Relaxed structures from a DFT study of these cases:
- a 2-atom Ir cluster on fluorinated α-Al2O3(0001), with 15.3 bridging F per nm²
- a single Ir adatom on fluorinated α-Al2O3(0001), with 15.3 bridging F per nm²
- a 3-atom Ir cluster on fluorinated α-Al2O3(0001), with 15.3 bridging F per nm²
- a 4-atom Ir cluster on fluorinated α-Al2O3(0001), with 15.3 bridging F per nm²
- a 5-atom Ir cluster on fluorinated α-Al2O3(0001), with 15.3 bridging F per nm²
- a 6-atom Ir cluster on fluorinated α-Al2O3(0001), with 15.3 bridging F per nm²

They can include metastable forms and reference structures, such as a clean host or a free molecule. Learned potentials proposed many of the starting structures, and made any amorphous part.

A slab (Al42F42Ir6O42, net moment 6 μB), relaxed in r2SCAN+rVV10 with the first 28 atoms held:
132
Lattice="12.5758 0 0 -6.2879 10.891 0 0 0 24.8" pbc="T T F"
F 10.911 0.64 2
F 1.388 1.123 2
F 3.873 1.349 2
F 6.419 2.195 2
F 9.472 2.679 2
F -0.618 2.905 2
F 1.928 3.751 2
F 4.981 4.235 2
F 7.466 4.461 2
F -2.564 5.307 2
F 0.489 5.791 2
F 2.975 6.017 2
F 5.521 6.863 2
F -4.002 7.347 2
F -1.516 7.573 2
F 1.03 8.419 2
F 4.082 8.903 2
F 6.568 9.129 2
F -3.462 9.975 2
F -0.409 10.458 2
F 2.077 10.684 2
Al 5.39 1.037 2.824
Al 0.899 2.593 2.824
Al 8.984 4.149 2.824
Al 4.492 5.705 2.824
Al 0.001 7.261 2.824
Al -4.49 8.817 2.824
Al 3.594 10.373 2.824
Al 2.696 0.519 3.153
Al 10.78 2.076 3.152
Al 6.289 3.631 3.152
Al 1.797 5.186 3.153
Al -2.694 6.742 3.153
Al 5.391 8.297 3.152
Al 0.899 9.854 3.152
O 4.279 0.076 4.065
O 6.779 0.557 4.066
O 9.605 0.924 4.066
O -0.212 1.632 4.065
O 2.286 2.112 4.066
O 5.113 2.479 4.066
O 7.873 3.188 4.065
O 10.371 3.668 4.066
O 0.622 4.035 4.065
O 3.381 4.743 4.065
O 5.88 5.223 4.064
O 8.706 5.591 4.066
O -1.11 6.3 4.066
O 1.389 6.781 4.067
O 4.215 7.148 4.065
O 6.975 7.857 4.067
O -3.102 8.336 4.066
O -0.275 8.704 4.068
O 2.484 9.411 4.066
O 4.982 9.891 4.066
O -4.768 10.259 4.067
Al 0 0.002 4.877
Al 8.085 1.558 4.881
Al 3.593 3.111 4.884
Al -0.898 4.668 4.883
Al 7.188 6.222 4.883
Al 2.697 7.779 4.881
Al -1.797 9.336 4.882
Al 5.389 1.042 5.424
Al 0.899 2.595 5.425
Al 8.983 4.15 5.427
Al 4.492 5.7 5.424
Al 0.002 7.26 5.428
Al -4.49 8.816 5.428
Al 3.595 10.373 5.423
O 8.362 0.112 6.239
O 11.19 0.482 6.242
O 1.114 0.961 6.24
O 3.87 1.668 6.242
O 6.698 2.038 6.243
O 9.197 2.516 6.241
O -0.622 3.223 6.241
O 2.206 3.592 6.241
O 4.705 4.072 6.242
O 7.465 4.78 6.243
O -2.285 5.15 6.242
O 0.213 5.627 6.24
O 2.97 6.334 6.237
O 5.803 6.701 6.232
O 8.301 7.184 6.241
O -1.517 7.893 6.244
O 1.312 8.265 6.249
O 3.808 8.742 6.243
O 6.561 9.45 6.247
O -3.184 9.817 6.244
O -0.687 10.299 6.237
Al 5.394 8.283 7.144
Al 0.889 9.862 7.139
Al 2.7 0.519 7.166
Al 10.779 2.077 7.163
Al 6.289 3.632 7.167
Al 1.794 5.18 7.164
Al -2.693 6.741 7.166
Al 0.01 0.011 7.469
Al 8.085 1.56 7.48
Al 3.594 3.113 7.482
Al -0.899 4.667 7.481
Al 7.19 6.224 7.483
Al 2.702 7.759 7.481
Al -1.795 9.333 7.482
F 7.061 0.394 8.306
F 9.602 1.236 8.306
F -0.484 1.47 8.309
F 2.564 1.955 8.31
F 5.11 2.798 8.31
F 7.6 3.026 8.312
F -1.931 3.511 8.308
F 0.616 4.347 8.308
F 3.107 4.583 8.308
F 6.155 5.072 8.309
F 8.704 5.91 8.312
F -1.381 6.137 8.31
F 1.651 6.622 8.298
F 4.228 7.447 8.281
F 6.707 7.707 8.292
F -2.821 8.179 8.313
F -0.267 9.024 8.302
F 2.235 9.263 8.311
F 5.242 9.749 8.317
F -4.774 10.575 8.31
F -2.277 10.803 8.311
Ir 2.504 9.356 10.773
Ir 4.858 9.735 10.81
Ir 2.897 7.141 11.757
Ir 5.162 7.514 11.795
Ir 2.521 9.126 13.131
Ir 4.839 9.51 13.17

A slab (Al42F42Ir6O42), relaxed in PBEsol with the first 28 atoms held:
132
Lattice="12.5758 0 0 -6.2879 10.891 0 0 0 24.8" pbc="T T F"
F 10.911 0.64 2
F 1.388 1.123 2
F 3.873 1.349 2
F 6.419 2.195 2
F 9.472 2.679 2
F -0.618 2.905 2
F 1.928 3.751 2
F 4.981 4.235 2
F 7.466 4.461 2
F -2.564 5.307 2
F 0.489 5.791 2
F 2.975 6.017 2
F 5.521 6.863 2
F -4.002 7.347 2
F -1.516 7.573 2
F 1.03 8.419 2
F 4.082 8.903 2
F 6.568 9.129 2
F -3.462 9.975 2
F -0.409 10.458 2
F 2.077 10.684 2
Al 5.39 1.037 2.824
Al 0.899 2.593 2.824
Al 8.984 4.149 2.824
Al 4.492 5.705 2.824
Al 0.001 7.261 2.824
Al -4.49 8.817 2.824
Al 3.594 10.373 2.824
Al 2.696 0.519 3.168
Al 10.78 2.074 3.167
Al 6.288 3.63 3.167
Al 1.798 5.186 3.168
Al -2.694 6.743 3.167
Al 5.391 8.299 3.167
Al 0.899 9.854 3.168
O 4.281 0.077 4.079
O 6.777 0.556 4.079
O 9.605 0.923 4.079
O -0.212 1.634 4.079
O 2.285 2.113 4.08
O 5.115 2.479 4.079
O 7.874 3.189 4.08
O 10.37 3.668 4.079
O 0.623 4.035 4.08
O 3.382 4.745 4.08
O 5.879 5.223 4.08
O 8.707 5.59 4.08
O -1.109 6.301 4.08
O 1.387 6.779 4.08
O 4.216 7.146 4.079
O 6.975 7.856 4.079
O -3.104 8.335 4.079
O -0.276 8.702 4.08
O 2.484 9.412 4.08
O 4.98 9.892 4.08
O -4.767 10.258 4.079
Al 0.001 0.001 4.905
Al 8.085 1.556 4.904
Al 3.595 3.111 4.907
Al -0.898 4.668 4.902
Al 7.187 6.223 4.903
Al 2.696 7.779 4.903
Al -1.797 9.336 4.904
Al 5.391 1.038 5.439
Al 0.9 2.593 5.439
Al 8.983 4.149 5.439
Al 4.493 5.704 5.439
Al 0 7.262 5.439
Al -4.492 8.817 5.438
Al 3.594 10.373 5.439
O 8.361 0.113 6.265
O 11.189 0.483 6.265
O 1.111 0.959 6.261
O 3.869 1.671 6.261
O 6.699 2.039 6.264
O 9.198 2.516 6.265
O -0.622 3.226 6.265
O 2.206 3.597 6.266
O 4.706 4.073 6.267
O 7.462 4.781 6.265
O -2.285 5.151 6.265
O 0.214 5.628 6.266
O 2.97 6.337 6.264
O 5.8 6.707 6.265
O 8.299 7.184 6.265
O -1.521 7.892 6.266
O 1.308 8.263 6.265
O 3.807 8.739 6.264
O 6.563 9.447 6.264
O -3.182 9.817 6.262
O -0.682 10.294 6.264
Al 2.694 0.519 7.19
Al 10.78 2.074 7.19
Al 6.289 3.63 7.191
Al 1.798 5.187 7.186
Al -2.694 6.743 7.188
Al 5.391 8.298 7.191
Al 0.9 9.855 7.19
Al 8.085 1.556 7.508
Al 3.595 3.109 7.513
Al -0.899 4.668 7.504
Al 7.186 6.223 7.506
Al 2.696 7.78 7.505
Al -1.796 9.34 7.508
Al -6.287 10.89 7.509
F -0.485 1.472 8.35
F 2.551 1.956 8.338
F 5.115 2.793 8.347
F 7.603 3.029 8.349
F 5.255 9.734 8.349
F -4.77 10.569 8.343
F -2.278 10.815 8.34
F 7.055 0.399 8.35
F 9.602 1.241 8.351
F -1.928 3.513 8.352
F 0.616 4.356 8.356
F 3.107 4.584 8.354
F 6.156 5.068 8.352
F 8.704 5.911 8.352
F -1.384 6.138 8.352
F 1.665 6.624 8.352
F 4.211 7.463 8.351
F 6.701 7.693 8.352
F -2.824 8.181 8.355
F -0.28 9.019 8.353
F 2.209 9.249 8.352
Ir 1.224 2.366 11.652
Ir 3.406 3.262 11.758
Ir -3.492 9.404 11.775
Ir -1.309 10.296 11.885
Ir 1.964 0.451 12.621
Ir 4.144 1.343 12.725

A slab (Al42F42Ir6O42, net moment 2 μB), relaxed in rev-vdW-DF2 with the first 28 atoms held:
132
Lattice="12.5758 0 0 -6.2879 10.891 0 0 0 24.8" pbc="T T F"
F 10.911 0.64 2
F 1.388 1.123 2
F 3.873 1.349 2
F 6.419 2.195 2
F 9.472 2.679 2
F -0.618 2.905 2
F 1.928 3.751 2
F 4.981 4.235 2
F 7.466 4.461 2
F -2.564 5.307 2
F 0.489 5.791 2
F 2.975 6.017 2
F 5.521 6.863 2
F -4.002 7.347 2
F -1.516 7.573 2
F 1.03 8.419 2
F 4.082 8.903 2
F 6.568 9.129 2
F -3.462 9.975 2
F -0.409 10.458 2
F 2.077 10.684 2
Al 5.39 1.037 2.824
Al 0.899 2.593 2.824
Al 8.984 4.149 2.824
Al 4.492 5.705 2.824
Al 0.001 7.261 2.824
Al -4.49 8.817 2.824
Al 3.594 10.373 2.824
Al 2.696 0.519 3.176
Al 10.78 2.074 3.176
Al 6.289 3.63 3.176
Al 1.798 5.186 3.176
Al -2.694 6.743 3.176
Al 5.391 8.299 3.176
Al 0.899 9.854 3.176
O 4.28 0.076 4.089
O 6.779 0.556 4.09
O 9.605 0.924 4.091
O -0.213 1.633 4.09
O 2.286 2.112 4.09
O 5.115 2.48 4.09
O 7.873 3.188 4.091
O 10.371 3.667 4.091
O 0.622 4.037 4.09
O 3.381 4.744 4.091
O 5.88 5.223 4.091
O 8.707 5.591 4.091
O -1.111 6.3 4.09
O 1.388 6.779 4.09
O 4.216 7.148 4.09
O 6.974 7.856 4.09
O -3.103 8.334 4.089
O -0.276 8.703 4.09
O 2.483 9.412 4.09
O 4.981 9.891 4.09
O -4.767 10.259 4.089
Al 0.002 0.001 4.918
Al 8.085 1.556 4.918
Al 3.595 3.11 4.92
Al -0.898 4.668 4.916
Al 7.187 6.223 4.917
Al 2.696 7.78 4.917
Al -1.797 9.336 4.918
Al 5.391 1.038 5.457
Al 0.9 2.594 5.457
Al 8.983 4.149 5.457
Al 4.492 5.704 5.457
Al 0 7.263 5.457
Al -4.492 8.816 5.457
Al 3.595 10.373 5.457
O 8.361 0.112 6.287
O 11.188 0.484 6.288
O 1.111 0.958 6.28
O 3.868 1.671 6.279
O 6.7 2.041 6.285
O 9.2 2.516 6.288
O -0.624 3.224 6.287
O 2.205 3.6 6.285
O 4.708 4.072 6.287
O 7.461 4.779 6.287
O -2.286 5.152 6.288
O 0.216 5.628 6.286
O 2.969 6.337 6.284
O 5.799 6.708 6.287
O 8.3 7.183 6.286
O -1.522 7.891 6.286
O 1.308 8.264 6.286
O 3.809 8.739 6.287
O 6.561 9.445 6.285
O -3.183 9.819 6.281
O -0.68 10.294 6.285
Al 2.695 0.519 7.211
Al 10.78 2.073 7.215
Al 6.288 3.629 7.216
Al 1.798 5.188 7.209
Al -2.694 6.743 7.212
Al 5.391 8.298 7.217
Al 0.899 9.854 7.215
Al 8.085 1.556 7.538
Al 3.594 3.109 7.543
Al -0.898 4.668 7.534
Al 7.187 6.223 7.536
Al 2.696 7.78 7.535
Al -1.797 9.341 7.539
Al -6.285 10.889 7.538
F 7.043 0.403 8.381
F 9.604 1.23 8.383
F -0.476 1.478 8.382
F 2.537 1.959 8.359
F 5.117 2.779 8.376
F 7.612 3.035 8.381
F -1.936 3.517 8.385
F 0.62 4.345 8.385
F 3.121 4.598 8.376
F 6.145 5.072 8.384
F 8.706 5.898 8.382
F -1.374 6.145 8.383
F 1.652 6.629 8.381
F 4.213 7.451 8.382
F 6.712 7.7 8.383
F -2.838 8.184 8.378
F -0.277 9.004 8.38
F 2.22 9.257 8.382
F 5.246 9.739 8.382
F -4.766 10.556 8.368
F -2.266 10.829 8.361
Ir 1.098 2.479 11.45
Ir 3.291 3.368 11.578
Ir -3.553 9.272 11.572
Ir -1.342 10.162 11.697
Ir 1.896 0.435 12.152
Ir 4.071 1.313 12.267

A slab (Al42F42Ir6O42, net moment 6 μB), relaxed in PBEsol with the first 28 atoms held:
132
Lattice="12.5758 0 0 -6.2879 10.891 0 0 0 24.8" pbc="T T F"
F 10.911 0.64 2
F 1.388 1.123 2
F 3.873 1.349 2
F 6.419 2.195 2
F 9.472 2.679 2
F -0.618 2.905 2
F 1.928 3.751 2
F 4.981 4.235 2
F 7.466 4.461 2
F -2.564 5.307 2
F 0.489 5.791 2
F 2.975 6.017 2
F 5.521 6.863 2
F -4.002 7.347 2
F -1.516 7.573 2
F 1.03 8.419 2
F 4.082 8.903 2
F 6.568 9.129 2
F -3.462 9.975 2
F -0.409 10.458 2
F 2.077 10.684 2
Al 5.39 1.037 2.824
Al 0.899 2.593 2.824
Al 8.984 4.149 2.824
Al 4.492 5.705 2.824
Al 0.001 7.261 2.824
Al -4.49 8.817 2.824
Al 3.594 10.373 2.824
Al 2.695 0.519 3.168
Al 10.781 2.074 3.168
Al 6.288 3.631 3.168
Al 1.797 5.186 3.168
Al -2.695 6.742 3.168
Al 5.391 8.298 3.168
Al 0.899 9.853 3.167
O 4.28 0.077 4.078
O 6.777 0.555 4.08
O 9.604 0.923 4.08
O -0.211 1.632 4.08
O 2.286 2.112 4.079
O 5.114 2.479 4.079
O 7.875 3.188 4.081
O 10.369 3.666 4.081
O 0.623 4.035 4.078
O 3.382 4.745 4.078
O 5.879 5.223 4.079
O 8.707 5.589 4.079
O -1.109 6.301 4.079
O 1.387 6.782 4.081
O 4.216 7.147 4.079
O 6.976 7.856 4.078
O -3.104 8.335 4.079
O -0.275 8.703 4.081
O 2.483 9.413 4.082
O 4.979 9.892 4.081
O -4.767 10.258 4.079
Al 8.084 1.555 4.9
Al 3.593 3.113 4.905
Al -0.896 4.669 4.903
Al 7.187 6.224 4.905
Al 2.698 7.779 4.905
Al -1.798 9.335 4.904
Al -6.285 10.89 4.909
Al 5.385 1.04 5.436
Al 0.901 2.592 5.437
Al 8.984 4.149 5.441
Al 4.493 5.705 5.439
Al 0.001 7.262 5.441
Al -4.492 8.816 5.44
Al 3.596 10.37 5.439
O 8.362 0.112 6.27
O 11.186 0.484 6.266
O 1.11 0.959 6.265
O 3.867 1.67 6.263
O 6.697 2.04 6.261
O 9.199 2.51 6.274
O -0.62 3.23 6.258
O 2.207 3.595 6.263
O 4.705 4.071 6.263
O 7.463 4.778 6.265
O -2.284 5.151 6.264
O 0.214 5.629 6.264
O 2.967 6.335 6.261
O 5.803 6.706 6.261
O 8.3 7.182 6.263
O -1.521 7.893 6.265
O 1.311 8.266 6.275
O 3.803 8.738 6.268
O 6.564 9.45 6.263
O -3.183 9.818 6.263
O -0.689 10.296 6.259
Al 2.693 0.519 7.192
Al 10.793 2.08 7.175
Al 6.285 3.634 7.192
Al 1.795 5.184 7.191
Al -2.695 6.742 7.192
Al 5.394 8.296 7.195
Al 0.885 9.857 7.173
Al 8.072 1.559 7.502
Al 3.593 3.111 7.509
Al -0.898 4.67 7.508
Al 7.188 6.223 7.51
Al 2.704 7.768 7.511
Al -1.802 9.335 7.509
Al 6.288 10.889 7.519
F 7.043 0.397 8.34
F -0.482 1.487 8.334
F 2.561 1.956 8.349
F 5.111 2.794 8.346
F -1.936 3.508 8.341
F 0.617 4.35 8.348
F 3.107 4.584 8.347
F 6.155 5.067 8.349
F 8.706 5.904 8.348
F 1.659 6.624 8.348
F 4.22 7.439 8.335
F 6.708 7.697 8.349
F -0.276 9.021 8.343
F 5.242 9.732 8.334
F -2.278 10.809 8.347
F 9.595 1.23 8.373
F 7.599 3.026 8.35
F -1.383 6.14 8.35
F -2.829 8.178 8.351
F 2.214 9.257 8.369
F -4.768 10.573 8.35
Ir 9.698 0.849 10.901
Ir 2.368 9.608 10.907
Ir 5.388 10.732 11.947
Ir 4.367 8.666 11.952
Ir 9.852 0.768 13.264
Ir 2.524 9.556 13.272

A slab (Al42F42Ir6O42, net moment 6 μB), relaxed in rev-vdW-DF2 with the first 28 atoms held:
132
Lattice="12.5758 0 0 -6.2879 10.891 0 0 0 24.8" pbc="T T F"
F 10.911 0.64 2
F 1.388 1.123 2
F 3.873 1.349 2
F 6.419 2.195 2
F 9.472 2.679 2
F -0.618 2.905 2
F 1.928 3.751 2
F 4.981 4.235 2
F 7.466 4.461 2
F -2.564 5.307 2
F 0.489 5.791 2
F 2.975 6.017 2
F 5.521 6.863 2
F -4.002 7.347 2
F -1.516 7.573 2
F 1.03 8.419 2
F 4.082 8.903 2
F 6.568 9.129 2
F -3.462 9.975 2
F -0.409 10.458 2
F 2.077 10.684 2
Al 5.39 1.037 2.824
Al 0.899 2.593 2.824
Al 8.984 4.149 2.824
Al 4.492 5.705 2.824
Al 0.001 7.261 2.824
Al -4.49 8.817 2.824
Al 3.594 10.373 2.824
Al 2.695 0.519 3.177
Al 10.781 2.075 3.176
Al 6.288 3.631 3.176
Al 1.797 5.186 3.176
Al -2.694 6.742 3.177
Al 5.391 8.298 3.176
Al 0.899 9.853 3.176
O 4.279 0.077 4.089
O 6.778 0.555 4.09
O 9.604 0.924 4.09
O -0.212 1.631 4.09
O 2.287 2.112 4.09
O 5.113 2.48 4.09
O 7.873 3.188 4.091
O 10.371 3.666 4.091
O 0.623 4.037 4.088
O 3.381 4.744 4.089
O 5.88 5.223 4.09
O 8.707 5.591 4.09
O -1.11 6.3 4.09
O 1.388 6.78 4.091
O 4.216 7.148 4.089
O 6.975 7.855 4.089
O -3.102 8.335 4.089
O -0.275 8.704 4.091
O 2.482 9.412 4.091
O 4.981 9.891 4.09
O -4.766 10.259 4.089
Al 8.084 1.555 4.913
Al 3.593 3.113 4.92
Al -0.897 4.668 4.918
Al 7.187 6.224 4.92
Al 2.697 7.779 4.917
Al -1.797 9.335 4.918
Al -6.285 10.89 4.922
Al 5.386 1.04 5.455
Al 0.902 2.592 5.456
Al 8.983 4.15 5.459
Al 4.493 5.705 5.457
Al 0.001 7.261 5.459
Al -4.491 8.816 5.458
Al 3.595 10.37 5.456
O 8.361 0.111 6.288
O 11.186 0.486 6.284
O 1.113 0.959 6.286
O 3.866 1.668 6.285
O 6.697 2.042 6.284
O 9.2 2.511 6.292
O -0.622 3.228 6.279
O 2.206 3.596 6.285
O 4.706 4.072 6.286
O 7.461 4.778 6.287
O -2.285 5.152 6.286
O 0.216 5.628 6.286
O 2.966 6.333 6.282
O 5.802 6.707 6.282
O 8.302 7.182 6.285
O -1.521 7.892 6.287
O 1.309 8.266 6.293
O 3.805 8.737 6.285
O 6.563 9.448 6.282
O -3.183 9.82 6.286
O -0.686 10.296 6.281
Al 2.693 0.519 7.218
Al 10.791 2.079 7.199
Al 6.286 3.634 7.218
Al 1.795 5.184 7.217
Al -2.695 6.742 7.218
Al 5.393 8.296 7.215
Al 0.888 9.856 7.198
Al 8.074 1.559 7.53
Al 3.593 3.111 7.54
Al -0.899 4.67 7.539
Al 7.187 6.225 7.541
Al 2.703 7.769 7.537
Al -1.8 9.335 7.54
Al 6.287 10.889 7.547
F 7.036 0.402 8.371
F 9.599 1.216 8.394
F -0.473 1.493 8.363
F 2.548 1.961 8.379
F 5.113 2.782 8.378
F 7.611 3.034 8.38
F -1.947 3.511 8.372
F 0.619 4.337 8.379
F 3.117 4.592 8.378
F 6.142 5.074 8.379
F 8.707 5.893 8.379
F -1.373 6.147 8.381
F 1.649 6.63 8.379
F 4.222 7.431 8.363
F 6.717 7.707 8.376
F -2.84 8.183 8.381
F -0.273 9.007 8.373
F 2.226 9.264 8.391
F 5.228 9.737 8.358
F -4.768 10.559 8.379
F -2.268 10.816 8.378
Ir 9.792 0.805 10.992
Ir 2.432 9.558 11.007
Ir 4.506 8.557 11.894
Ir 5.555 10.63 11.881
Ir 10.1 0.654 13.354
Ir 2.746 9.432 13.372
